Computed values

baddeleyite (ZrO2), V(O)-V(O), charge +1, spin 1/2, on the O site with 4 Zr at a mean 2.21 Å and the O site with 3 Zr at a mean 2.09 Å, about C1 symmetry, nucleus: Zr with 6 O at 2.05 to 2.18 Å, 4.14 Å from the atom with the most spin | DFT-HSE06 (remark: hardly checked against measurements for such a metal; the orbital term is left out, and may be large; the isotropic part lacks core polarization) | ⁹¹Zr anisotropic hyperfine coupling constant b (A∥ = a + 2b) -8.79 MHz
HfZrO4 (hafnium zirconium oxide) (#7), V(Hf) defect, polar orthorhombic phase, Hf and Zr in alternate (001) planes, charge -3, spin 1/2, about C1 symmetry, nucleus: Zr with 7 O at 2.00 to 2.31 Å, 2.14 Å from the atom with the most spin | DD-PBE0 on HSE06 geometries (remark: this charge is never the stable one; the isotropic part lacks core polarization) | ⁹¹Zr anisotropic hyperfine coupling constant b (A∥ = a + 2b) -0.92 MHz